(100) facet of HfF4, ligand transfer F* + WCl6 → Cl* + WFCl5, which hands Cl to a top Hf atom (originally bonded to 6 F), 1.52 nm² cell by ωB97M-V//r²SCAN+rVV10 (remark: r2SCAN+rVV10 missed its lab check on barriers; a more strongly bound state lies off this path) → largest cumulative energy rise from any state to a later one on the reaction and desorption pathway 0.94 eV
hydroxylated m-ZrO2(001) (7.5 bridging OH nm⁻²), reaction O-H* + Ta(NMe2)5 → O-Ta(NMe2)4* + HNMe2 (first ligand exchange), 1.07 nm² cell by r²SCAN+rVV10 (remark: this method missed its lab check on barriers; the path ends above the lowest product, and the step's own rise may be far lower) → max(Ej − Ei) over all states i and later states j of the reaction path, including the desorbed state 1.02 eV
B diffusion into the Ru(10-10) surface, 1.4 B atoms/nm², from its most stable site up to 2.15 Å deep to that 2.15 to 4.3 Å deep by rev-vdW-DF2 (remark: not checked against measurements; a host atom moved far off its site) → overall electronic energy barrier (w/o ZPVE) 2.55 eV, shift in activation energy due to zero-point vibrations 0.01 eV, attempt frequency at 300 °C 5.6e+12 s⁻¹
hydroxylated β-Ga2O3(010), with 5.8 terminal OH and 5.8 bridging OH per nm², etch step *Ga + *OH + HI(g) → *Ga-I + H2O(g) (HI turning OH into H2O), 1.37 nm² cell by r²SCAN+rVV10 (remark: not checked against measurements; a barrierless path may exist; a better way to the gas may need less; a higher saddle may lie on the way; the saddle covers only a later part of the step) → max(E_later − E_earlier) over all pairs of states on the reaction pathway, desorption included 1.41 eV
β-Si3N4(0001) with 6.0 Si-H and 6.0 NH per 100 Å², etch step (*N)2(*NH)SiH + HF(g) + HF(g) → (*N)(*NH)SiHF + *NH + HF(g) (HF breaking the Si-N back bond (to *N), with a second HF as the proton's relay), 1.50 nm² cell by HSE06-D3(BJ)//r²SCAN+rVV10 (remark: r2SCAN+rVV10 missed its lab check on barriers; a better way to the gas may need less) → max(E_later − E_earlier) over all pairs of states on the reaction pathway, desorption included 1.00 eV
H migration (inward) at ScSi(010) (Sc termination), axes c < a < b, the most weakly bound atom of an adsorbed layer of 10.3 H atoms/nm² (6 per cell), with the others left on the surface, from its most stable site on the surface to that up to 2.15 Å deep by r²SCAN+rVV10 on rescaled rev-vdW-DF2 geometries (remark: not checked against measurements) → overall electronic energy barrier (w/o ZPVE) 1.09 eV
inward hopping of H atoms at the Ti5Si3(0001) surface with Si/Ti termination, the most weakly bound atom of an adsorbed layer of 10.4 H atoms/nm² (5 per cell), with the others left on the surface, from its most stable site up to 2.15 Å deep to that 2.15 to 4.3 Å deep by BEEF-vdW on rescaled rev-vdW-DF2 geometries (remark: not checked against measurements) → overall electronic energy barrier (w/o ZPVE) 0.34 eV
H:Si(001)-2×1, reaction GeH3(g) + H* → GeH4(g) (abstraction by a radical) at a surface Ge atom next to Ge, 2.36 nm² cell by HSE06-D3(BJ)//r²SCAN+rVV10 (remark: r2SCAN+rVV10 missed its lab check on barriers; no saddle was found) → overall barrier Eb (biggest climb from any state to a downstream state, up to and including desorption) 0.31 eV